When the reaction Ti(N(CH3)2)Cl* → TiCl* + N(CH3)2* on Si-terminated C54-TiSi2(111) is calculated with harmonic transition-state theory on rev-vdW-DF2 (remark: this method missed its lab check on barriers), the decadic logarithm of the forward rate coefficient in s⁻¹ at 200 °C is 11.2, the decadic logarithm of the forward rate coefficient in s⁻¹ at 300 °C is 11.5, the decadic logarithm of the forward rate coefficient in s⁻¹ at 400 °C is 11.7 and the log10 of the reverse rate constant in s⁻¹ at 300 °C, per site at unit coverages is 11.4.
We ran r²SCAN+rVV10 on AlHMe2 adsorbed on hydroxylated monoclinic ZrO2(-111), with 4.5 bridging OH per nm² (undissociated, 0.75 molecules/nm²) (remark: not checked against measurements; counts from the monomer, though the vapour can be largely dimers; a bond of the surface opens) and found that its adsorption energy E_ads (negative = exothermic) is -2.69 eV.
When F on C's site in 4H-SiC (P63mc) (4H polytype, charge +3, on the C site with 4 Si at 1.88 to 1.90 Å, atom: Si with 3 C at 1.82 to 1.83 Å and 1 F at 1.88 Å, 1.9 Å from the defect) is calculated with DFT-r2SCAN, the ground-state Bader charge of Si is 2.79 e and the shift in the QTAIM atomic charge of Si from its value in the defect-free crystal is 0.05 e.
We ran DFT-HSE06 on Os_Hf in monoclinic hafnium oxide (spin magnetic moments of 1 and 0 μB in charge states -3 and -4, respectively, metastable in charge state -3) (remark: one charge is never the lowest (negative U); such energies were too low in their lab check) and found that its Eem^vert (e⁻ capture, initial q = -3) is 0.47 eV and its vertical photoionization energy for electron emission from charge state -4 is 2.35 eV.
When the transition state of the gas-phase ligand exchange Ir(acac)(cod) + AlH3 → IrH(cod) + AlH2(acac) (singlet path, step 2 of 2; acac: acetylacetonate, cod: 1,5-cyclooctadiene) is calculated with ωB97X-D3(BJ), the aluminum–oxygen distance for the bond that the reaction forms is 1.76 Å and the bond order (Mayer) of the Al–O bond formed on going from reactants to products is 0.96.
When the gas-phase dissociation MoO2Cl(OiPr)⁺ → MoO2(OiPr)⁺ + Cl is calculated with ωB97M-V//ωB97X-D3(BJ) (remark: not checked against measurements; the ion is at best metastable), the energy of dissociation at 0 K is 2.50 eV.
When HI* + * → H* + I* on Co/Si-terminated CoSi(100), with * a surface site is calculated with optB88-vdW//rev-vdW-DF2 (remark: not checked against measurements), the reaction energy for separately adsorbed reactants and products is -1.04 eV.
We ran RPBE on F at the Rh/TaN coincidence phase boundary, (111) plane of Rh against the Ta-terminated (0001) plane of WC-type TaN (1 solute per 1.00 nm², 16:13 surface unit cell match, twist angle 13.9°, TaN strain 1.5% and 1.5%) (remark: the same calculation in r2SCAN missed its lab check; an idealized interface, with no sites tried inside the TaN; the conductor would break within itself first) and found that its change in Griffith work of interfacial separation per solute atom (Rice-Wang, negative if embrittling), solute on the rhodium fracture surface is -0.90 eV.
We ran LAK on r²SCAN geometries on an In atom (neighbours O at 2.05, 2.12, 2.15 and 2.35 Å; nearest metal In at 3.25 Å; 1.46 Å from the defect) with the most spin in its sphere at an O vacancy (charge +1; the missing O was bonded to 3 In; nearest metals In at 1.5 Å, In at 1.9 Å, In at 3.4 Å, Zn at 3.5 Å and In at 3.5 Å) in a-In-Zn-O (cation ratio In:Zn = 2:1) (remark: not checked against measurements; a learned potential made the glass; it may ionize in a larger cell; the isotropic part lacks core polarization; this form is never the stable one in HSE06) and found that its A_iso(¹¹⁵In) is 2288 MHz, its principal ¹¹⁵In hyperfine coupling constant of least magnitude is 2202 MHz, its ¹¹⁵In hyperfine interaction along the principal axis of second-strongest coupling is 2208 MHz and its largest-magnitude eigenvalue of the In-115 hyperfine matrix is 2453 MHz.
We ran B2GP-PLYP-D3(BJ)//ωB97X-D3(BJ) on the dissociation of an isolated CClBrI₂ molecule into CClI₂ and Br⁻ upon capture of a free electron (remark: not checked against measurements) and found that its thermochemical reaction threshold ΔE(0 K) is -1.03 eV.
We ran ωB97M-V/SMD//B3LYP-D4 with no outer waters on the aqueous conversion of [Y(HO2)3(H2O)3] (roughly capped square antiprismatic, singlet, ligand bound by 3 O and 3 OH, protonated at coordinated O ×3) to [Y(HO2)3(H2O)2] (dodecahedral, singlet, ligand bound by 3 O and 3 OH, protonated at coordinated O ×3) (balanced by liquid water; ligand, in any protonation state: peroxide) (remark: not checked against measurements) and found that its change in standard Gibbs free energy at 25 °C is 9.2 kJ/mol.
When the reaction H2* → 2 H* on Ni/Si-terminated NiSi(111) is calculated with rev-vdW-DF2 (remark: not checked against measurements), the reaction energy for separately adsorbed reactants and products is -1.15 eV.
When the aqueous cleavage of the Si-O bond of SiH-O at a corner of the cage Si4O6, whose other corners bear H (a cluster model of hydrogen silsesquioxane) by OH⁻ (3 further explicit waters, etchant at 1 mol/L, associative path) is calculated with ωB97M-V/SMD//B3LYP-D4 (remark: this method missed its lab check; rough, as its top isn't a saddle), the ΔG‡ component at 25 °C from the electronic energy in vacuum is -31.7 kJ/mol, the implicit-solvent correction to the activation free energy at 25 °C is 10.1 kJ/mol, the zero-point energy contribution to the Gibbs free energy of activation at 25 °C is 8.3 kJ/mol, the thermal enthalpy term in the activation free energy at 25 °C is -1.5 kJ/mol and the −TΔS contribution to ΔG‡ at 25 °C is 58.2 kJ/mol.
We ran CCSD(T)//ωB97X-D3(BJ) on CBr(g) + e⁻ → C(g) + Br⁻(g) (remark: not checked against measurements) and found that its thermochemical reaction threshold ΔE(0 K) is 0.06 eV.
When the gas-phase reaction WCl(OiPr)5 → WCl(OiPr)4 + OiPr is calculated with a collision-limit estimate on ωB97M(2)//PBE0-D3(BJ) (remark: not checked against measurements), the maximum possible log10 k∞ at 200 °C, k∞ in s⁻¹ is -15.5, the maximum possible log10 k∞ at 300 °C, k∞ in s⁻¹ is -9.1 and the maximum possible log10 k∞ at 400 °C, k∞ in s⁻¹ is -4.6.
We ran B3LYP-D4/C-PCM with no outer waters on aqueous [Ru(H2P2O7)(H2O)5]⁺ (octahedral, doublet, ligand bound by 1 phosphoryl O, protonated at phosphoryl O ×2; ligand, in any protonation state: pyrophosphate) and found that its bond length from Ru to the ligand's phosphoryl O is 1.992 Å, its distance from Ru to the nearest coordinated water oxygen is 2.018 Å and its longest Ru–OH2 bond length is 2.099 Å.
We ran DFT-r2SCAN on an In atom (neighbours O at 2.07, 2.09, 2.20, 2.23, 2.26 and 2.30 Å; nearest metal In at 3.17 Å; 2.73 Å from the defect) at interstitial H (charge 0; as H on metal; nearest metals Zn at 1.7 Å, In at 2.5 Å, Ga at 2.6 Å, In at 2.7 Å and In at 2.7 Å) in amorphous In-Ga-Zn oxide (In:Ga:Zn = 2:1:1) (remark: a learned potential made the glass; this form is never the stable one in HSE06) and found that its Ns↑ − Ns↓ in the atom's PAW sphere is -0.002 electrons, its p contribution to the atom's net spin in its projector augmented-wave (PAW) sphere is -0.002 electrons and its nd↑ − nd↓ in the atom's PAW sphere is 0.000 electrons.
When interstitial Rh in wurtzite GaN (P63mc) (in its lowest form at each charge) is calculated with DFT-HSE06 (remark: not checked against measurements), the lowest diagonal component of the elastic dipole tensor in its principal axes, for charge state -1 and a Fermi level at the valence band edge (positive if it swells the crystal) is 22.5 eV, the intermediate principal double-force moment of the defect (elastic dipole, positive = expansive), charge -1, Fermi level at the top of the valence band is 24.9 eV and the largest eigenvalue of the defect force-dipole tensor at charge -1, with the Fermi level at the valence band edge (positive when the defect expands the lattice) is 33.0 eV.
We ran CCSD(T)//ωB97X-D3(BJ) on the gas-phase dissociation YCl2(SMe) → YCl(SMe) + Cl (remark: not checked against measurements) and found that its bond dissociation energy at 0 K is 5.38 eV.
When a full inhibitor layer of p-toluidine (bound by toluidine → C7H8N* + ½ H2) on bare Cu(111) (1.48 nm² cell, 4.0 molecules per nm²) is calculated with optB88-vdW//r²SCAN+rVV10 (remark: r2SCAN+rVV10 missed its lab check on layers' densities and losses), the average energy change of the reaction per molecule is -0.44 eV and the adsorption reaction energy of the weakest-bound molecule in the layer (negative = exothermic) is -0.74 eV.
When Al(CH3)3Cl adsorbed on Al-terminated θ-CuAl2(001) is calculated with r²SCAN+rVV10//rev-vdW-DF2 (remark: the same calculation in rev-vdW-DF2 missed its lab check; some starts fell apart, so it may be short-lived), the E_f (vs. Al(s), CH₄(g), HCl(g), H₂(g)) is -0.42 eV.
When the surface reaction HCHO* → HCO* + H* on the Al-terminated γ-TiAl(110) surface is calculated with optB88-vdW//rev-vdW-DF2 (remark: the same calculation in rev-vdW-DF2 missed its lab check), the forward activation barrier from the adsorbed reactant is 0.87 eV and the transition-state energy referenced to the vapor-phase reactant is -1.38 eV.
When Ti_Ga in monoclinic gallium oxide (q = +1 defect on the Ga(oct) site, excl. free-carrier scattering, directional avg.) is calculated with HSE06 (partly with r²SCAN force constants) + T-matrix and Boltzmann transport (remark: the same calculation in r2SCAN missed its lab check on dopants that give free carriers; the defect's scattering is probably a little low; the change in the bonds probably reaches beyond the atoms calculated), the defect density required to reduce the lattice thermal conductivity by 10% at 300 K is 2.9e+20 cm^-3.
When an isolated system of one neutral nitrogen atom and one neutral calcium atom (lowest-lying state found, central collision (b = 0), energy in the centre-of-mass frame) is calculated with scalar-relativistic Hartree-Fock (remark: not checked against measurements), the apsis of the collision at 3 eV is 1.630 Å, the apsis of the collision at 10 eV is 1.259 Å, the apsis of the collision at 30 eV is 0.978 Å, the apsis of the collision at 100 eV is 0.742 Å, the apsis of the collision at 1000 eV is 0.3391 Å and the apsis of the collision at 3000 eV is 0.2062 Å.